Simulation summary

| compound | symmetry | case | theory | remark | result |
|---|---|---|---|---|---|
| CH$_3$NC(CH$_3$)NC adsorbed on the Ru (0001) facet | - | - | rev-vdW-DF2 | - | shortest bond from adsorbate C to surface Ru 2.00 Å; shortest bond from adsorbate N to surface Ru 2.09 Å; longest C-N bond length within the adsorbate 1.45 Å; C-C bond length within the adsorbate 1.50 Å |
| breakdown of Al(CH$_3$)I already adsorbed on Al/Sc-terminated Al$_3$Sc(111) into AlI* and CH$_3$* | - | - | harmonic transition-state theory on RPBE//rev-vdW-DF2 | - | log10 of the forward rate constant in s⁻¹ (200 °C) -0.7; log10 of the forward rate constant in s⁻¹ (300 °C) 1.5; log10 of the forward rate constant in s⁻¹ (400 °C) 3.0; log10 of the backward rate constant in s⁻¹ (300 °C, per site at unit coverages) 5.3 |
| a-TiO$_2$ with an OH site density of 4.1 sites/nm² | - | reaction OH* + EtOH → OEt* + H2O (EtOH = ethanol), 1.46 nm² cell | optB88-vdW//r2SCAN+rVV10 | not checked against measurements; one patch of a glass that a learned potential made | reaction energy (from the separated reactants to the adsorbed products) -0.73 eV; reaction energy (from the separated reactants to the separated products) -0.02 eV; desorption energy of the gaseous product 0.70 eV |
| ordered Mg$_{0.5}$Cd$_{0.5}$ | No. 51 | r2SCAN structure, axes b < a < c | LAK + Boltzmann transport with a constant mean free path | the same calculation in r2SCAN missed its lab check | apparent carrier density from the size of the mean Hall coefficient at 295 K 3.27 ×10²² cm⁻³; Hall mobility at 295 K per nm of mean free path 1.43 cm²/(V s) |
| sapphire (aluminum(III) oxide) | - | Au in an interstitial position (Au$_{i}$), charge +1 | r2SCAN meta-GGA | - | Bader charge of Al (one atom 2.5 Å from the defect's centre) 2.51 e; Bader charge of O (one atom 2.6 Å from the defect's centre) -1.63 e; Bader charge of O (one atom 2.7 Å from the defect's centre) -1.70 e; Bader charge of O (one atom 3.0 Å from the defect's centre) -1.70 e; Bader charge of Al (one atom 3.1 Å from the defect's centre) 2.49 e; Bader charge of O (one atom 3.2 Å from the defect's centre) -1.63 e |
| H:Si(001)-2×1 | - | reaction Ga(CH3)3(g) + H* → Ga(CH3)2* + CH4(g) (exchange with a surface group; the two bonds swap partners) at a surface Si atom, 2.36 nm² cell | r2SCAN+rVV10 | not checked against measurements | adsorption energy before reaction (negative if bound) -0.45 eV; reaction energy (from the separated reactants to the separated products) -0.94 eV; reaction energy (from the separated reactants to the adsorbed products, before desorption) -1.11 eV; desorption energy of the gaseous product 0.18 eV |
| SnCl$_4$ + HI → SnCl$_3$I + HCl TS (protolysis, gas phase) | - | singlet path | ωB97X-D3(BJ) | - | H-Cl distance (forming bond) 1.57 Å; H-Cl Mayer bond order (forming bond) 0.43 |
| lithium- and aluminum-codoped wurtzite ZnO, with 16.7% and 16.7% of cation sites occupied, respectively | - | stress-free, one quasi-random Zn32Li8Al8O48 cell, single domain | r2SCAN meta-GGA | not checked against measurements | elastic constant C11 182 GPa; elastic constant C12 96 GPa; elastic constant C13 84 GPa; elastic constant C33 179 GPa; elastic constant C44 42 GPa |
| gas-phase oxidative addition Ir(C2H4)Cp + CH3OH → IrH(C2H4)(CH3O)Cp | - | - | transition-state theory with Eckart tunneling on PW6B95-D3(BJ)//ωB97X-D3(BJ) | the same calculation in ωB97M-V missed its lab check on rates; overstated, as the saddle lies below the reactants; may be far slower at low pressure | log10 of the rate constant in cm³ molecule⁻¹ s⁻¹ (100 °C, high-pressure limit) -15.5; log10 of the rate constant in cm³ molecule⁻¹ s⁻¹ (200 °C, high-pressure limit) -15.4; log10 of the rate constant in cm³ molecule⁻¹ s⁻¹ (300 °C, high-pressure limit) -15.2; log10 of the rate constant in cm³ molecule⁻¹ s⁻¹ (400 °C, high-pressure limit) -15.1 |
| InGaZnO$_4$ (amorphous, low density, 5.24 g/cm³) | - | In atom (neighbours O at 2.08, 2.12, 2.16, 2.16 and 2.22 Å; nearest metal Ga at 2.89 Å; 4.59 Å from the defect) at an O vacancy (charge +1; the missing O was bonded to 1 In and 2 Zn; nearest metals Zn at 2.0 Å, In at 2.2 Å, Zn at 2.9 Å, Ga at 3.1 Å and Ga at 3.3 Å) | HSE06 on r2SCAN geometries | a learned potential made the glass; it may ionize in a larger cell; this form is never the stable one in HSE06 | net s spin on the atom (in its PAW sphere) 0.020 electrons; net p spin on the atom (in its PAW sphere) 0.005 electrons; net d spin on the atom (in its PAW sphere) 0.000 electrons |
| gas-phase dissociative electron attachment e⁻ + PPhCl2 → PCl2 + Ph⁻ | - | - | ωB97M-V//ωB97X-D3(BJ) | not checked against measurements | thermochemical threshold energy at 0 K 2.33 eV |
| a-Ga$_2$O$_3$ | - | Ga atom (bonded to 4 O; 2.42 Å from the defect) at interstitial H (charge -1; as a hydroxyl; nearest metals Ga at 2.4 Å, Ga at 2.7 Å, Ga at 2.8 Å, Ga at 2.9 Å and Ga at 3.1 Å) | HSE06 on r2SCAN geometries | such values missed their lab check; a learned potential made the glass; metals trap two of the electrons, and in HSE06 such forms are almost never as stable as charge +1 | quadrupole coupling C_Q of ⁷¹Ga -28.1 MHz |